Computed values

1. Sn2PbSi (space group I-42d): MS2 density of states within about 0.4 eV of the Fermi energy 0.090 states/eV per atom
2. Ti3C2Ga MAX phase: HSE06 density of states within about 0.4 eV of the Fermi energy 0.227 states/eV per atom
3. ZrTi2ZnIn2 (space group I4/mmm): PBEsol density of states within about 0.4 eV of the Fermi energy 0.871 states/eV per atom, shear modulus (VRH average) 53.99 GPa, E_VRH 139.3 GPa, maximum zone-centre phonon frequency ω_max of the modelled cell 255.3 cm-1, mixing enthalpy with respect to P4/mmm Zr3ZnIn2 and P4/mmm Ti3ZnIn2 8.754 meV per atom, ν_VRH 0.290
4. LaAgMg3In2 (space group P-4m2): TM density of states within about 0.4 eV of the Fermi energy 0.476 states/eV per atom
5. PdNiSn4 (space group P4/mmm): WC density of states within about 0.4 eV of the Fermi energy 0.422 states/eV per atom
6. Ta3Nb3Ru2 (space group I4mm): HISS density of states within about 0.4 eV of the Fermi energy 0.370 states/eV per atom, mixing enthalpy with respect to P4/mmm Ta3Ru and P4/mmm Nb3Ru 14.08 meV per atom
7. Fe8Co3Ni (space group C2/m): r2SCAN density of states within about 0.4 eV of the Fermi energy 0.548 states/eV per atom, near-EF spin polarization -53.21 %, maximum zone-centre phonon frequency ω_max of the modelled cell 321.7 cm-1, largest local spin magnetic moment μ_spin 2.963 μ_B
8. AuInSn (space group Pmn21): PBEsol density of states within about 0.4 eV of the Fermi energy 0.403 states/eV per atom, shear modulus (VRH average) 17.65 GPa, E_VRH 48.59 GPa, ħω_p (directional average) 5.940 eV, directionally averaged resistivity–mean free path product 13.01 10⁻¹⁶ Ω m², ν_VRH 0.377
9. Hg3Ga3SbAs2Te3 (space group Cm): r2SCAN density of states within about 0.4 eV of the Fermi energy 0.064 states/eV per atom, mixing enthalpy with respect to R3m HgGaSbTe and R3m HgGaAsTe -0.885 meV per atom
10. Nb3CuAg (space group I4mm): r2SCAN+D3(BJ)-ATM density of states within about 0.4 eV of the Fermi energy 0.580 states/eV per atom, mixing enthalpy with respect to I4/mmm Nb3Cu2 and I4/mmm Nb3Ag2 13.24 meV per atom
11. NiAl2 (space group Pnnm), on the lattice of NiSi2: LDA density of states within about 0.4 eV of the Fermi energy 0.487 states/eV per atom, maximum zone-centre phonon frequency ω_max of the modelled cell 478.4 cm-1
12. FeN (space group I4/mmm): PBEsol+SOC density of states within about 0.4 eV of the Fermi energy 1.146 states/eV per atom, largest local spin magnetic moment μ_spin 1.984 μ_B, maximum absolute m_orb over all atomic sites 0.039 μ_B
13. Sr2PtCuP2 (space group Amm2): LDA (remark: doubtful) density of states within about 0.4 eV of the Fermi energy 0.293 states/eV per atom
14. Ta2WMoSe8 (space group P3m1): r2SCAN+rVV10 density of states within about 0.4 eV of the Fermi energy 0.338 states/eV per atom
15. BeCu2GeTe4 (space group I-42m): vdW-DF2 density of states within about 0.4 eV of the Fermi energy 0.458 states/eV per atom
16. TiIr (space group Cmmm): HSE06 density of states within about 0.4 eV of the Fermi energy 0.340 states/eV per atom
17. Ti2MoTe6 (space group C2/m): rVV10 density of states within about 0.4 eV of the Fermi energy 0.686 states/eV per atom, shear modulus (VRH average) 15.30 GPa, E_VRH 39.67 GPa, maximum zone-centre phonon frequency ω_max of the modelled cell 254.1 cm-1, ν_VRH 0.297
18. Mg3TaNb2Pt6 (space group Cmmm): HSE06 density of states within about 0.4 eV of the Fermi energy 0.294 states/eV per atom, maximum zone-centre phonon frequency ω_max of the modelled cell 325.2 cm-1, mixing enthalpy with respect to P4/mmm MgTaPt2 and P4/mmm MgNbPt2 -2.378 meV per atom
19. ZrNbN2 (space group P-6), on the lattice of ZrWN2: TPSS density of states within about 0.4 eV of the Fermi energy 0.408 states/eV per atom
20. Rh2PdAuNi4Ge4 (space group I4mm): LDA density of states within about 0.4 eV of the Fermi energy 0.323 states/eV per atom
21. SrPb5Si2Cl4 (space group C2/m): HSE06 density of states within about 0.4 eV of the Fermi energy 0.120 states/eV per atom, maximum zone-centre phonon frequency ω_max of the modelled cell 314.8 cm-1
22. Nb3Al (space group P4/mmm): r2SCAN density of states within about 0.4 eV of the Fermi energy 0.666 states/eV per atom, maximum zone-centre phonon frequency ω_max of the modelled cell 312.9 cm-1
23. FePt2Ni (space group C2/m): PBEsol density of states within about 0.4 eV of the Fermi energy 1.063 states/eV per atom, near-EF spin polarization -41.93 %, largest local spin magnetic moment μ_spin 3.012 μ_B
24. CrO2 (space group Pa-3): TM density of states within about 0.4 eV of the Fermi energy 0.254 states/eV per atom, near-EF spin polarization 99.94 %, largest local spin magnetic moment μ_spin 2.313 μ_B
25. Au3BiSe4 (space group I-42m): BEEF-vdW density of states within about 0.4 eV of the Fermi energy 0.663 states/eV per atom
26. Cd2AgAu5 (space group I4/mmm): r2SCAN+rVV10 density of states within about 0.4 eV of the Fermi energy 0.278 states/eV per atom
27. YW5 (space group P2/m): WC density of states within about 0.4 eV of the Fermi energy 0.647 states/eV per atom
28. Sc3S4 (space group C2/m): WC density of states within about 0.4 eV of the Fermi energy 0.308 states/eV per atom
29. LaSi2Sb (space group P4/mmm): BLYP (remark: doubtful) density of states within about 0.4 eV of the Fermi energy 0.583 states/eV per atom
30. V4CrFe3 (space group C2): HSE06 density of states within about 0.4 eV of the Fermi energy 0.483 states/eV per atom, maximum zone-centre phonon frequency ω_max of the modelled cell 375.1 cm-1
31. CoIn4 (space group I4/mmm): LDA density of states within about 0.4 eV of the Fermi energy 0.769 states/eV per atom, maximum zone-centre phonon frequency ω_max of the modelled cell 216.8 cm-1
32. LuSc3Hf2C4 (space group C2): PBEsol density of states within about 0.4 eV of the Fermi energy 0.444 states/eV per atom, shear modulus (VRH average) 98.10 GPa, E_VRH 237.4 GPa, maximum zone-centre phonon frequency ω_max of the modelled cell 622.3 cm-1, mixing enthalpy with respect to Immm Sc2HfC2 and Immm Lu2HfC2 5.105 meV per atom, ν_VRH 0.210